Calculated properties

crystal  case  functional  remark  result
a-InGaZnO4 cooled at a rate of 270 × 10¹² K/s  Zn atom (bonded to 4 O; 3.06 Å from the defect) at interstitial H (charge -1; as H on metal; nearest metals In at 1.8 Å, In at 2.8 Å, Zn at 3.1 Å, Ga at 3.1 Å and Zn at 3.3 Å)  r2SCAN  such values missed their lab check; a learned potential made the glass; usually not the lowest form at this charge  C_Q(⁶⁷Zn) 40.8 MHz; EFG asymmetry parameter η 0.40
alpha-quartz SiO2  Ge–F defect pair (Ge_Si–F_i), charge 0, spin 1/2, about C1 symmetry, nucleus: Ge with 4 O at 1.72 to 1.97 Å and 1 F at 1.82 Å, part of the defect, 1.97 Å from the atom with the most spin  r2SCAN on HSE06 geometries  HSE06, which gave the structure, may spread the hole too far; the isotropic part lacks core polarization  isotropic hyperfine coupling A_iso of the ⁷³Ge nucleus 10.4 MHz; ⁷³Ge anisotropic hf coupling A_aniso (A∥ = A_iso + 2A_aniso) 0.45 MHz